A neutral Li interstitial in RbAgPtF6 (space group P312) (27-atom cell, from the pure elements) was studied in PBEsol, where its formation energy equals -1.99 eV.
Neutral Sc_Ir in Ir₃Sc₃Ge₂Si (space group P31m, No. 157) (pure-element reservoirs, 27-atom supercell) was studied in PET-MAD-S 1.6 (machine-learned potential), where its formation energy equals 1.04 eV.
A neutral Y vacancy (next to 3 As and 3 Te) in Y8As3Te4Se (space group R-3m) (32-atom cell, from the pure elements) was studied in r2SCAN (remark: doubtful), where its formation energy equals 2.23 eV.
Neutral Mgᵢ in Mg₄As₃ (space group I4̄3d, No. 220) (in the magnesium-rich limit, using a cell of 56 atoms) was studied in r2SCAN+rVV10 (remark: doubtful: it includes the strain energy of another functional's geometry), where its formation energy equals 0.11 eV.
Neutral Cᵢ in Pd₉Nb₂Sb (space group P4/mmm, No. 123) (pure-element reservoirs, 24-atom supercell) was studied in r2SCAN+SOC (remark: doubtful: it includes the strain energy of another functional's geometry), where its formation energy equals 1.58 eV.
Neutral Pd_Bi (4-fold site) in Sr₂Pd₄GeBi₃ (space group P4̄m2, No. 115) (pure-element reservoirs, 30-atom supercell) was studied in MS-B86bl (remark: doubtful: it includes the strain energy of another functional's geometry), where its formation energy equals 0.60 eV.
Neutral Crᵢ in CrTl₂AgCl₆ (space group C2/m, No. 12) (pure-element reservoirs, 30-atom supercell) was studied in r2SCAN, where its formation energy equals 0.71 eV.
Within PBEsol, a neutral W vacancy in K2WO3S (space group C2/m) (28-atom cell, from the pure elements) is found to have a formation energy of 3.46 eV.
Within r2SCAN+rVV10, neutral V_La in MnCu₃La₂Ge₄ (space group P4̄m2, No. 115) (pure-element reservoirs, 30-atom supercell) is found to have a formation energy of 4.97 eV.
Within WC, neutral V_N (site 1 of 4) in AlIn₅N₄As₂ (space group P3m1, No. 156) (pure-element reservoirs, 36-atom supercell) (remark: doubtful: it includes the strain energy of another functional's geometry) is found to have a formation energy of 0.80 eV.
Within r2SCAN+rVV10, neutral V_Au in AuMn₂C (space group P6₃/mmc, No. 194) (pure-element reservoirs, 32-atom supercell) (remark: doubtful: it includes the strain energy of another functional's geometry) is found to have a formation energy of 1.64 eV.
A neutral Zn-on-Hg antisite (next to 3 Se and 1 Te) in Hg2Zn4SeTe5 (space group P3m1) (48-atom cell, from the pure elements) was studied in SevenNet-0 (machine-learned potential), where its formation energy equals -0.74 eV.